Q: What does r²SCAN give for BaZn2InSn (P4/nmm)?
A: The Ba-site V_zz is 4.03 ×10²¹ V/m², the η of the EFG at Ba is 0.00, the magnitude of e²qQ/h at the Ba site is 23.0 MHz, the highest Ba NQR frequency is 11.5 MHz, the In-site V_zz is -11.5 ×10²¹ V/m² and the η of the EFG at In is 0.00.

Q: What does r2SCAN+rVV10 give for Y4BiSe2 (Cmcm)?
A: The Bi-site V_zz is -31.6 ×10²¹ V/m², the η of the EFG at Bi is 0.91, the magnitude of e²qQ/h at the Bi site is 322 MHz, the highest Bi NQR frequency is 49.9 MHz, the Se-site V_zz is -3.25 ×10²¹ V/m² and the η of the EFG at Se is 0.64.

Task: estimate the r²SCAN result for LaFe4Al (Cmmm).
Answer: La-site V_zz 9.97 ×10²¹ V/m², η of the EFG at La 0.32, magnitude of e²qQ/h at the La site 49.7 MHz, highest La NQR frequency 10.5 MHz, Al-site V_zz 1.74 ×10²¹ V/m² and η of the EFG at Al 0.25

Task: estimate the r2SCAN+rVV10 result for VOF3 (Pca2_1, orthorhombic).
Answer: V-site V_zz 9.82 ×10²¹ V/m², η of the EFG at V 0.69, magnitude of e²qQ/h at the V site 12.3 MHz, highest V NQR frequency 2.51 MHz, O-site V_zz 4.18 ×10²¹ V/m² and η of the EFG at O 0.71